gas-phase reaction Mg(NiPr2)2 → Mg(NiPr2) + NiPr2; r2SCAN-D4//PBE0-D3(BJ) (remark: not checked against measurements); enthalpy of bond dissociation at 298 K 278.3 kJ/mol
gas-phase reaction Sn(NH2)(NMe2)3 → Sn(NH2)(NMe2)2 + NMe2; CCSD(T)//PBE0-D3(BJ) (remark: not checked against measurements); enthalpy of bond dissociation at 298 K 246.9 kJ/mol
the gas-phase reaction NbF4Cl → NbF4 + Cl; ωB97M(2)//PBE0-D3(BJ) (remark: not checked against measurements); enthalpy of bond dissociation at 298 K 354.0 kJ/mol
gas-phase reaction InF3(CO) → InF3 + CO; ωB97M-V//PBE0-D3(BJ) (remark: this method missed its lab check); enthalpy of bond dissociation at 298 K 44.0 kJ/mol; reaction Gibbs energy, ΔrG, at T = 298 K and p = 1 bar 8 kJ/mol; reaction Gibbs energy, ΔrG, at T = 500 K and p = 1 bar -18 kJ/mol; reaction Gibbs energy, ΔrG, at T = 700 K and p = 1 bar -44 kJ/mol
gas-phase reaction SiH3(NsBu2) → SiH2(NsBu2) + H; r2SCAN-D4//PBE0-D3(BJ); enthalpy of bond dissociation at 298 K 350.8 kJ/mol
gas-phase reaction SeMe(CF3) → SeMe + CF3; PBE0-D3(BJ); enthalpy of bond dissociation at 298 K 258.6 kJ/mol; entropy change of the reaction at 298 K and 1 bar 165 J/(mol K)
gas-phase reaction WCp2H2 → WCp2H + H; r2SCAN-D4//PBE0-D3(BJ) (remark: not checked against measurements); enthalpy of bond dissociation at 298 K 303.9 kJ/mol
gas-phase reaction OsCp2 → OsCp + Cp; PBE0-D3(BJ) (remark: not checked against measurements); enthalpy of bond dissociation at 298 K 644.0 kJ/mol; entropy change of the reaction at 298 K and 1 bar 240 J/(mol K)
gas-phase reaction GaH2Br → GaH2 + Br; ωB97M(2)//PBE0-D3(BJ) (remark: not checked against measurements); enthalpy of bond dissociation at 298 K 389.2 kJ/mol
gas-phase reaction BBr3(OMe2) → BBr3 + Me2O; ωB97M(2)//PBE0-D3(BJ) (remark: this method missed its lab check); enthalpy of bond dissociation at 298 K 61.7 kJ/mol
gas-phase reaction GaMe(OMe)2 → GaMe(OMe) + OMe; PBE0-D3(BJ) (remark: not checked against measurements); enthalpy of bond dissociation at 298 K 354.0 kJ/mol; entropy change of the reaction at 298 K and 1 bar 169 J/(mol K)
gas-phase reaction HfCp2(NEt2)2 → HfCp2(NEt2) + NEt2; ωB97M(2)//PBE0-D3(BJ) (remark: not checked against measurements); enthalpy of bond dissociation at 298 K 310.3 kJ/mol